First-principles data

formula & space group & system & method & remark & result \\
\hline
scheelite-type strontium molybdate(VI) & I4_1/a & H_i center, growth conditions giving the lowest defect formation energy & r²SCAN with HSE06 band edges & - & formation energy with Fermi level at valence band top (charge +1) -1.92 eV; formation energy with Fermi level at valence band top (charge 0) 1.99 eV; formation energy with Fermi level at valence band top (charge -1) 6.59 eV \\
Mg2Ga5 & I4/mmm & (100) surface, ending in MgGa over 3 Ga & r²SCAN & - & tensile surface stress averaged over directions 0.5 N/m \\
Zr3Sn2Se8 & C2/m & Sn on Se's site, site 4i at 0.11 0 0.4 & r²SCAN+rVV10 with HSE06 band edges & further charges may be stable & transition level above valence band (+4/+3) 0.13 eV; transition level below conduction band (+4/+3) 0.77 eV; transition level above valence band (+3/+1) 0.39 eV; transition level below conduction band (+3/+1) 0.51 eV; transition level above valence band (+1/0) 0.47 eV; transition level below conduction band (+1/0) 0.43 eV \\
Cr2Yb2C3 & C2/m & (20-1)-oriented surface, Yb-terminated, with C beneath and, on the other side, C-terminated, with Cr beneath & r²SCAN & - & mean surface energy 1.70 J/m²; mean tensile surface stress averaged over directions -0.6 N/m \\